At the RPBE//r2SCAN+rVV10 level, a neutral Al atom on In's site in clean InSb(110) (1.80 nm² cell) (remark: r2SCAN+rVV10 missed its lab check) shows a segregation energy from the sixth atomic layer to the top atomic layer, negative if favourable of 0.30 eV, an E$_{seg}$ (layer 6 → layer 2), negative if favorable of 0.02 eV, an E$_{seg}$(6→3), negative = favourable of -0.02 eV and an E$_{seg}$, 6th → 4th layer (negative if favorable) of 0.01 eV.
At the B3LYP-D4/C-PCM level, Si–N bond cleavage by aqueous OH⁻ in the silicon nitride cluster model Si(OH)$_{3}$-NH$_{2}$ (6 further explicit waters, etchant at 1 mol/L, associative path) (remark: this method missed its lab check; ωB97M-V's Si-N barriers are far below those from measured etch rates) shows a free energy difference at 25 °C between the two points that fix the ωB97M-V barrier (upper minus lower) of 60.0 kJ/mol.
At the r2SCAN+rVV10 level, the band of the C-H stretch of CH bonded to two C and two Mo (4 modes per cell) at the reacting site before the step C5H5* + H* → CpH (earlier: CpH dissociates at a bond to H) on bare Mo(110) (1.1 nm² cell) (remark: such values missed their lab check in r2SCAN+rVV10) shows an intensity-weighted mean harmonic frequency of 3125 cm-1, a Morse-estimated fundamental ν$_{01}$ of 2992 cm-1 and a ν̃_harm with H replaced by ²H of 2305 cm-1.
At the r2SCAN+rVV10 level, the reaction Ti-O + NH3 → Ti-NH2 + H-O of one molecule with one Ti-O bond in non-crystalline SrTiO$_{3}$ (at one 1.78 Å bond picked as typical, with the attacked Ti bonded to 4 O, and the leaving O to 1 Ti and 3 Sr at angles of 99°, 108° and 133° to the bond) (remark: a learned potential made the glass; other bonds change too; the attacked bond doesn't fully break) shows a ZPE correction to the TS energy (relative to the gas-phase molecule and the empty glass) of 0.00 eV and a ZPVE contribution to the reaction energy ΔE$_{r}$ (w.r.t. the gas-phase reactant and guest-free glass) of 0.10 eV.
At the PBEsol on rescaled r2SCAN geometries level, a free-standing 1.19 nm diameter [110] nanowire of intermetallic Al$_{2}$Sc (space group Fd$\bar{3}$m) (33 atoms per repeat, as Al22Sc11) (remark: not checked against measurements) shows an energy ΔE above the bulk crystalline phase (T = 0 K) of 0.613 eV atom⁻¹ and a (E − E$_{bulk}$)/A at 0 K (A the nominal surface area) of 1.64 J/m2.
According to PBEsol with a finer k-mesh on r2SCAN+rVV10 geometries, a wurtzite AlN(0001) thin-film capacitor with its top and bottom Pt(111) electrodes shorted together (8 cation planes thick, fcc Pt strained to fit the film, abrupt single-domain model, with 1 N added for each outermost cation at its top interface, polarized away from the top interface) (remark: not checked against measurements; an electrode reconstructed; an electrode reconstructed in the reference capacitor; includes any change in the interface's reconstruction) has an uncorrected N incorporation energy at the stoichiometric interface, referenced to N$_{2}$ at 0 K of 1.31 eV per N added.
According to r2SCAN with semicore states, an O atom (bonded to 2 In and 1 Ga at 1.87 to 2.16 Å) (the higher in coupling of 2 such) in amorphous In-Ga-Zn oxide (In:Ga:Zn = 3:1:1) (defect-free, quenched sample 6) (remark: such values missed their lab check; a learned potential made the glass) has a nuclear quadrupole coupling constant C_Q of ¹⁷O of 5.22 MHz.
At the HSE06-D3//r2SCAN+rVV10 level, SiF4 adsorbed on bare β-Ga2O3(010) (coverage 0.73 per nm², intact) (remark: not checked against measurements; the surface is metastable, as it has a lower form; at best metastable, as a reacted form is lower in r2SCAN+rVV10) shows an adsorption energy (negative if bound) of -2.15 eV.
According to RPBE on r2SCAN+rVV10 geometries, a polar o-phase (Pca21) Hf$_{0.5}$Zr$_{0.5}$O$_{2}$ (111) layer between two grounded Pt (111) contacts (6 cation planes thick, ordered alloy, fcc Pt strained to fit the film, abrupt single-domain model, polarization counted from cubic fluorite, polarized from bottom to top, with one O vacancy just above cation plane 4 from the bottom (by its place in the cubic fluorite), on a site that is threefold in the bulk, one per 45 Å², neutral cell) (remark: not checked against measurements; an electrode reconstructed; includes a local reversal of the film's polarization; the defect may be spread over several sites; includes a change in the film far from the defect; includes a slide or shear of the stack; includes the electrode's rearranging) has a defect formation energy of the vacancy (chemical potential from O$_{2}$ at 0 K, no correction applied) of 3.46 eV.
At the RPBE on rescaled rev-vdW-DF2 geometries level, diffusion of subsurface H toward the Ru(10$\bar{1}$1) surface (1.5 H atoms/nm², from its most stable site 2.15 to 4.3 Å deep to that up to 2.15 Å deep) (remark: the same calculation in rev-vdW-DF2 missed its lab check) shows a zero-point-exclusive overall barrier height of 0.49 eV.
According to binary-encounter-Bethe (BEB) theory on G0W0 levels//ωB97X-D3(BJ), gaseous LaCl2(NEtMe) (name: dichloro(ethylmethylamido)lanthanum) (remark: not checked against measurements) has an electron-impact total ionization cross section (TICS) at 70 eV of 24.3 Å², an electron-impact total ionization cross section (TICS) at 100 eV of 23.3 Å², an electron-impact total ionization cross section (TICS) at 200 eV of 18.0 Å², an electron-impact total ionization cross section (TICS) at 500 eV of 10.4 Å² and an electron-impact total ionization cross section (TICS) at 1000 eV of 6.23 Å².
At the LAK on r2SCAN geometries level, a Ga atom (bonded to 5 O; 3.55 Å from the defect) at an O vacancy (charge 0; the missing O was bonded to 1 In and 2 Ga; nearest metals Ga at 1.5 Å, Ga at 1.7 Å, In at 2.2 Å, Ga at 3.5 Å and Ga at 3.6 Å) in amorphous InGaO_x (In/Ga = 1/5) (remark: such values missed their lab check; a learned potential made the glass) shows a ⁷¹Ga quadrupole coupling constant (C_Q) of 15.9 MHz.
At the r2SCAN-D4//ωB97X-D3(BJ) level, the gas-phase ligand exchange NbHF4 + SiH4 → NbH2F3 + SiH3F (remark: not checked against measurements) shows an enthalpy of reaction at 298 K of 60.3 kJ/mol.
At the DD-r2SCAN level, a Sr substitutional on Hf complexed with a F interstitial defect in monoclinic hafnium dioxide (in its lowest form at each charge) (remark: not checked against measurements) shows a relaxation volume (charge state -3, electron reservoir at the VBM) of 20.3 Å³, a V$_{rel}$ (q = -3, E$_{F}$ = CBM) of 16.6 Å³, a dE_f/dε_∥ ((001) biaxial strain, tension positive, charge state -3, E$_{F}$ = E$_{VBM}$) of -271 meV/% and a strain derivative of the defect formation energy under uniaxial tension along [100], charge state -3, Fermi level at the VBM of -189 meV/%.
According to r2SCAN, an O atom (bonded to 1 In and 2 Zn; 3.02 Å from the defect) at an O vacancy holding one H (charge -1; as H on metal; the missing O was bonded to 1 In, 1 Ga and 2 Zn; nearest metals Zn at 1.8 Å, Zn at 1.9 Å, Ga at 2.1 Å, In at 2.4 Å and In at 3.4 Å) in amorphous In-Ga-Zn oxide (In:Ga:Zn = 2:3:1) (remark: such values missed their lab check; a learned potential made the glass; metals trap two of the electrons, and in HSE06 such forms are almost never as stable as charge +1) has a nuclear quadrupole coupling constant C_Q of ¹⁷O of 3.04 MHz and a quadrupolar asymmetry parameter η$_{Q}$ of 0.39.
At the r2SCAN+rVV10 level, the ligand transfer F* + SiHCl(CH3)2 → Cl* + SiHF(CH3)2, which hands Cl to a top Ga atom (originally bonded to 3 N and 3 F) on GaN(0001), with three F for every four top Ga atoms (1.40 nm² cell) (remark: this method missed its lab check on barriers; a barrierless path may exist; a higher saddle may lie on the way; the polar slab has an unscreened field) shows a ΔE‡ relative to the adsorbed state of 0.43 eV, a transition state energy with respect to the separated reactants of -1.05 eV and a reverse barrier from the adsorbed products of 0.89 eV.
At the LAK on r2SCAN geometries level, a Zn atom (bonded to 4 O; 2.80 Å from the defect) at an O vacancy (charge +2; the missing O was bonded to 2 Ga and 2 Zn; nearest metals Ga at 2.2 Å, Zn at 2.4 Å, Ga at 2.4 Å, Zn at 2.7 Å and Zn at 2.8 Å) in amorphous Ga-Zn oxide (Ga:Zn = 2:1) (remark: such values missed their lab check; a learned potential made the glass) shows a ⁶⁷Zn NMR quadrupolar coupling parameter C_Q of 19.9 MHz.
According to r2SCAN, substitutional Cl in cubic diamond (carbon) (net spin 3 μB at charge 0 and 2 μB at charge -1) (remark: the spin is unsure) has a generalised configuration coordinate offset ΔQ between the 0 and -1 charge states of 1.05 amu^½ Å and a maximum ionic displacement between the 0 and -1 charge states of 0.13 Å.
According to r2SCAN, Ag$_{i}$ migration in zinc-blende gallium(III) phosphide (space group F$\bar{4}$3m) (path: the lowest for long-range travel, charge +1) (remark: not checked against measurements) has a diffusion barrier of 0.32 eV.
According to HSE06 ΔSCF on r2SCAN+rVV10 geometries, a C atom (in CH3Ga; bonded to 3 H and Ga) of the adsorbed product of the step O-H* + O-GaMe2* → (O)2GaMe* + CH4 (earlier: GaMe3 binds at O-H and loses Me as CH4) on hydroxylated alpha-phase Al$_{2}$O$_{3}$ (0001) with 15.3 × 10¹⁴ bridging OH groups per cm² (coverage 0.73 per nm²) (remark: not checked against measurements; the product may have lower forms) has a C 1s binding energy shift with respect to C bound to 3 H and one Ga in gaseous trimethylgallium of -1.09 eV.
At the HSE06 on r2SCAN geometries level, a Zn atom (bonded to 3 O and 1 H; to 4 O without the defect; 1.78 Å from the defect) at an O vacancy holding one H (charge +1; as H on metal; the missing O was bonded to 4 Zn; nearest metals Zn at 1.9 Å, Zn at 2.0 Å, Zn at 2.0 Å, Zn at 2.6 Å and In at 3.0 Å) in amorphous InZnO_x (In/Zn = 1/5) (remark: such values missed their lab check; a learned potential made the glass) shows a ⁶⁷Zn NMR quadrupolar coupling parameter C_Q of -27.5 MHz.
At the RPBE//r2SCAN+rVV10 level, the reaction SiH2Cl2 → SiH2Cl* + Cl* (dissociative adsorption) on unpassivated Si(100) with a p(2×2) buckled-dimer reconstruction (1.18 nm² cell) (remark: not checked against measurements) shows a pre-reaction adsorption energy (negative = energetically favorable) of 0.10 eV, a reaction energy ΔE$_{r}$ with respect to the isolated reactants of -1.55 eV and a reaction energy from infinitely separated reactants to the product, best site found of -1.55 eV.
At the optB88-vdW//rev-vdW-DF2 level, the reaction TiCpCl3* → TiCpCl2* + Cl* on Al-terminated γ-TiAl(110) precovered with 3.7 CH3CH(CH2)CH3 per nm² (1.37 nm² cell) (remark: the same calculation in rev-vdW-DF2 missed its lab check on clean surfaces' barriers; the barrier may be too high, as the path starts above the reactants' lowest state; the surface itself rearranges; the layer rearranges into a higher form than its reference, and a lower one may exist; may include a further rebuilding of the surface) shows an apparent activation energy relative to the gas-phase reactant of 0.02 eV.
According to one-shot HSE06 on r2SCAN+rVV10 orbitals and geometries, a freestanding ZrO$_{2}$ membrane with (010) faces and 6 cation layers, derived from the centrosymmetric Pbcn polymorph (indexed on a 5.0 × 5.6 × 5.2 Å cell, with 1 H2O taken up on each face per 26 Å² cell) (remark: the same calculation in r2SCAN+rVV10 missed its lab check; the Pbcn crystal isn't quite a minimum; it may have no barrier to the lower form; only metastable) has a surface energy (mean of both faces, relative to the crystal and free H2O at 0 K) of 0.5 J/m2.
According to DD-RSH-CAM, a Pb substitutional on Mg in ordered Mg$_{0.75}$Cd$_{0.25}$Te (space group P$\bar{4}$3m) (an ordered alloy) has a zero-phonon line for electron capture in charge state +1 of 2.21 eV, an E$_{rel}$ (e⁻ capture at q = +1) of 0.28 eV, a ⟨ħω⟩ (e⁻ capture, initial q = +1) of 21 meV, a Huang–Rhys factor (lower bound) for electron capture in the +1 charge state of 13.7, a classical nonradiative multiphonon (NMP) barrier for electron capture in charge state +1 of 3.28 eV and a luminescence peak if a centre of charge +1 captures an electron radiatively of 1.93 eV.
At the PBE0-D3(BJ)/SMD//B3LYP-D4 level, the process Si(NH$_{2}$)$_{2}$(NHSiH$_{3}$)$_{2}$ + H$_{2}$O$_{2}$ → SiH$_{3}$(NH$_{2}$) + Si(NH$_{2}$)$_{2}$(OOH)(NHSiH$_{3}$) in the aqueous phase (undissociated molecules at 1 mol/L in pure water, no explicit solvent) (remark: checked against only a few measurements) shows a change in Gibbs energy on reaction at 25 °C of -19.9 kJ/mol.
At the level of a mean-field microkinetic model on r2SCAN+rVV10//rev-vdW-DF2 (worse than guessing on published processes), thermal ALD of Ir on Ir(111) from Ir(CH2CHCH2)(CO)3, then O2, then NH3 (doses: 10 Pa for 2 s then 100 Pa for 10 s then 100 Pa for 10 s, with 5 s purges) (remark: this model missed its lab check; the model has no sink for the precursor's carbon, so any that stays limits growth; self-limited growth, with solid C favoured) shows a net Ir growth per cycle at 100 °C of 0.71 atoms/nm².
At the r2SCAN level, a Zn substitutional on Ga complexed with the As vacancy in zinc-blende gallium(III) arsenide (space group F$\bar{4}$3m) (in its lowest form at each charge) shows a relaxation volume (charge state +2, electron reservoir at the VBM) of 19.8 Å³, a V$_{rel}$ (q = +2, E$_{F}$ = CBM) of 55.2 Å³, a dE_f/dε_∥ ((001) biaxial strain, tension positive, charge state +2, E$_{F}$ = E$_{VBM}$) of -102 meV/%, a lowest slope of formation energy vs. tensile strain among defect orientations, uniaxial stress along [110], charge +2, Fermi level at the valence band maximum of -60 meV/% and a max. dE_f/dε over orientations (uniaxial stress ∥ [110], tensile ε > 0, q = +2, E$_{F}$ = E$_{VBM}$) of -41 meV/%.
According to r2SCAN+rVV10, the reaction O-SiH2(OH)* + H2O → O-SiH(OH)2* + H2 (co-reactant's ligand exchange; following O-H* + SiH2(NEt2)2 → O-SiH2(NEt2)* + HNEt2 and then O-SiH2(NEt2)* + H2O → O-SiH2(OH)* + HNEt2; the grafted Si is bonded to one O of the surface) on α-cristobalite SiO$_{2}$(101) slab with 4.9 single Si–OH groups per square nanometer of surface (1.63 nm² cell) (remark: this method missed its lab check on barriers; a higher saddle may lie on the way) has a transition-state energy above the adsorbed reactants of 1.39 eV, a TS energy relative to isolated reactants of 0.62 eV and a reverse barrier from the adsorbed products of 1.96 eV.
According to DD-r2SCAN, Ti on W's site in 2H-WSe2 (space group P63/mmc) (net spin 1 μB at charge -1 and 0 μB at charge -2) (remark: an unsure charge correction) has a generalised configuration coordinate offset ΔQ between the -1 and -2 charge states of 0.78 amu^½ Å and a maximum ionic displacement between the -1 and -2 charge states of 0.02 Å.
At the r2SCAN+rVV10 level, a bilayer of WSiGeN4 (N-Si-N-W-N-Ge-N from the bottom) on WSi2N4 midway between AbBcBbA BaAcAaB and AbBcBbA CbBaBbC stacking (sites lettered from the bottom, anions in capitals, strained to a common lattice) (remark: not checked against measurements) shows a relative energy with respect to AbBcBbA BaAcAaB stacking of 37.26 meV per unit cell, a vertical distance between the nearest atomic planes of adjacent layers of 3.096 Å and an electrostatic potential difference (vacuum above minus vacuum below) of -553.6 mV.
According to HSE06, a Si substitutional on In complexed with the P vacancy in zinc-blende indium(III) phosphide (in its lowest form at each charge) has a relaxation volume ΔV$_{rel}$ of the 0 charge state of -26.2 Å³, a (dE_f/dε_∥)_min over orientations, (001) biaxial strain, tension positive, q = 0 of 72 meV/%, a maximum dE_f/dε over defect orientations for biaxial tensile strain in the (001) plane, charge state 0 of 172 meV/%, a strain derivative of the defect formation energy for uniaxial stress along [110] (tensile strain positive), charge state 0, minimum over defect orientations of -3 meV/% and a rate of change of the formation energy with uniaxial-stress tensile strain along [110], q = 0, highest value over orientations of 157 meV/%.